Task: estimate the LAK on r2SCAN geometries result for c-ZnS:Al (F-43m) with Al_Zn on 6.25% of Zn sites, 1.6×10²¹ cm⁻³ (neutral dopants on a regular lattice, r2SCAN cell of the dopant-free crystal, SOC off) (remark: not checked against measurements).
Answer: Fermi level above the conduction band edge (undoped host with as many electrons in rigid bands) 1.079 eV and density of states at the Fermi level (undoped host with as many electrons in rigid bands) 8.2e+21 per eV per cm³

Q: What does DFT-r2SCAN give for Si diffusion along the Σ5 (001) twist grain boundary in fcc Ir (remark: this method missed its lab check)?
A: The energy of the substitutional Si above the most stable state of Si there is 0.00 eV, the energy of the pair of substitutional Si and a vacancy on Ir sites above the most stable state of Si there is 0.94 eV and the energy of the Si interstitial or interstitialcy above the most stable state of Si there is 0.85 eV.

Q: What does r2SCAN on HSE06 geometries give for an Al atom occupying a Sn lattice site next to a Sb atom occupying a Sn lattice site in tetragonal rutile tin(IV) oxide (charge +1, spin 1/2, about C1 symmetry, nucleus: Sn with 6 O at 2.03 to 2.22 Å, 2.22 Å from the atom with the most spin, the higher in isotropic coupling's size of 2 such) (remark: the isotropic part lacks core polarization)?
A: The isotropic ¹¹⁹Sn hyperfine coupling a is 123 MHz and the axial ¹¹⁹Sn hyperfine coupling b (A∥ = a + 2b) is 5.99 MHz.

Q: What does LAK on r2SCAN geometries give for an O atom (neighbours In at 2.06 Å (which has 4 O), In at 2.09 Å (5 O), In at 2.10 Å (6 O); 2.94 Å from the defect) at an O vacancy with one H 2.6 Å away (charge -1; as H on metal; the missing O was bonded to 4 In; the metals nearest to the vacant site are In at 1.8 Å, In at 2.1 Å, In at 2.3 Å, In at 3.0 Å and In at 3.9 Å) in non-crystalline In₂O₃ (remark: such values missed their lab check; a learned potential made the glass; it may ionize in a larger cell; metals trap two of the electrons, and in HSE06 such forms are almost never as stable as charge +1; the sign means little, as η is near 1)?
A: The quadrupole coupling C_Q of ¹⁷O is -4.14 MHz and the field-gradient asymmetry η is 0.99.

Task: estimate the PBE0-D3(BJ)/SMD//B3LYP-D4 result for the aqueous reaction H3PO4 + Si(OH)2(OSiH3)(CH2CH2CF3) → Si(OH)2(CH2CH2CF3)(OP(O)(OH)2) + SiH3(OH) (undissociated molecules at 1 mol/L in pure water, no explicit solvent) (remark: checked against only a few measurements).
Answer: Gibbs energy of reaction at 25 °C 10.4 kJ/mol

Task: estimate the r2SCAN+rVV10 result for cation-codoped polar orthorhombic HfO₂ containing Y (12.5% of cation sites) and W (6.25% of cation sites) (stress-free, single Hf₂₆Y₄W₂O₆₄ special quasirandom structure, lowest-barrier path found without constraints for polarization reversal in 32 formula units) (remark: not checked against measurements; the saddle is unconfirmed; its saddle is one of uniform reversal).
Answer: switching barrier 28.8 meV per formula unit

Q: What does DFT-r2SCAN give for an isolated 2.93 nm thick (100) slab of titanium monosilicide (TiSi) (No. 62) (36 atomic planes, both surfaces ending in Ti 0.86 Å above the adjacent Si plane as cut, current in the [010] direction at 300 K, from atomic-sphere projections)?
A: The share of the ballistic conductance (layer 13 from the top, Ti) is 4.7 %, the share of the ballistic conductance (layer 14 from the top, Si) is 0.3 %, the share of the ballistic conductance (layer 15 from the top, Si) is 0.3 %, the share of the ballistic conductance (layer 16 from the top, Ti) is 4.3 %, the share of the ballistic conductance (layer 17 from the top, Ti) is 4.6 % and the share of the ballistic conductance (layer 18 from the top, Si) is 0.3 %.

Q: What does harmonic transition-state theory on RPBE//rev-vdW-DF2 give for the surface reaction CH₃CH₂I* → C₂H₅* + I* over Rh(111) in the presence of 1.9 adsorbed acac groups per nm² (1.57 nm² cell, acac: acetylacetonate)?
A: The log10 of the backward rate constant in s⁻¹ (300 °C, per site at unit coverages) is -1.8.